Simulation summary

PBE0-D3(BJ)/SMD//B3LYP-D4 predicts that the water-induced splitting of the Si–N linkage of SiF₃-NHSi(NH₂)₃ (a molecular model of silicon nitride) in aqueous media (associative pathway in pure water, 3 extra explicit H2O) (remark: this method missed its lab check; the change with temperature is unreliable; ωB97M-V's Si-N barriers are far below those from measured etch rates) has a log10 k (Eyring, per bond, k in s⁻¹, 80 °C, pure water) of 5.9 and a log10 k (Eyring, per bond, k in s⁻¹, 160 °C, pure water) of 6.9.
ωB97M-V/C-PCM//B3LYP-D4 gives the aqueous AlCl₂(H₂O)-AsH₂ + HF reaction (Al–As cleavage, AlAs cluster model) (3 additional explicit water molecules, 1 M etchant, direct pathway without adduct formation) (remark: this method missed its lab check; the change with temperature is unreliable; the metal has fewer neighbors than in many solids, so may react far more easily than its film; the metal may hold too few waters; ωB97M-V's barriers on metals are below measured ones) a log10 of the Eyring rate constant per bond (s⁻¹) at 80 °C and 1 M etchant of 1.7.
r2SCAN-D4/SMD//B3LYP-D4 predicts that Si–Si cleavage through H₃PO₄-assisted water attack on SiH₂F-SiH₃ (a molecular model of silicon) in aqueous solution (associative pathway, 3 additional explicit waters, etchant concentration 1 mol/L) (remark: this method missed its lab check; the change with temperature is unreliable; the vibrations don't confirm a saddle) has a log10 of the Eyring rate constant per bond (s⁻¹) at 80 °C and 1 M etchant of -3.0 and a log10 of the Eyring rate constant per bond (s⁻¹) at 160 °C and 1 M etchant of -1.8.
r2SCAN-D4/SMD//B3LYP-D4 gives the aqueous oxidation of the Ge-Ge bond of GeH-Ge at a corner of a ten-atom cage cut from germanium and capped with H, as on a (111) face (a cluster model of germanium) by H2O2 (+3 explicit H2O, 1 M etchant, 1-step oxidation) (remark: this method missed its lab check; the change with temperature is unreliable; B3LYP-D4 and ωB97M-V disagree, so the saddle may be misplaced; ωB97M-V's barriers for Ge and SiGe are far above those from measured etch rates) a log10 of the Eyring rate constant per bond (s⁻¹) at 80 °C and 1 M etchant of -4.6.